First-principles data

DFT (r2SCAN) predicts that In2CdLu (space group #123) has a crystallographic density Dx of 9.33 g/cc, a ΔE vs. competing phases of -12 meV/atom, a cohesive energy Ec of 2.95 eV/atom and an electronic DOS g(EF) of 0.29 per eV per atom.
hybrid DFT (HSE06) predicts that defect chalcopyrite Ga2CdTe4 has a computed Eg of 1.95 eV.
DFT (r2SCAN) gives KB2F7 (space group #5) a computed Eg of 9.28 eV.
r2SCAN+rVV10 predicts that LiSrBi2Br (space group P4/nmm) has a planar-surface αs of 34 %, a plasmonic figure of merit −ε′/ε″ at 633 nm of 5.43, a spectral reflectance at 633 nm of 70 %, a luminous transmittance in daylight (10 nm film) of 80 % and a reflectance contrast between polarisations at 633 nm of 73 points.
DFT (r2SCAN) predicts that NbRuAs (space group F-43m) (temperature: 300) has a four-phonon scattering fraction for heat-carrying modes at 300 K from the Boltzmann transport equation with r2SCAN of 6 % and a cutoff MFP giving half of the total lattice thermal conductivity at 300 K by the BTE with the r2SCAN meta-GGA of 59.2 nm.
r2SCAN, for one domain at 0 K gives Na2Li4Br3Cl3 (space group P1) an unsigned longitudinal piezoelectric modulus d in the c direction of 61.9 pC/N.
DFT (PBEsol) gives PdGe2 (space group Pnnm) an atomic volume of 17.2 Å^3/atom.
r2SCAN+rVV10 gives BiSb2 (space group #164) a width of the photon-energy range with indefinite permittivity of 0.00 eV, a CIELAB chroma of 4, a CIELAB lightness of 90, a CIELAB red–green component of -3, a colour coordinate b* of -2 and a lowest of the three principal plasma energies of 1.91 eV.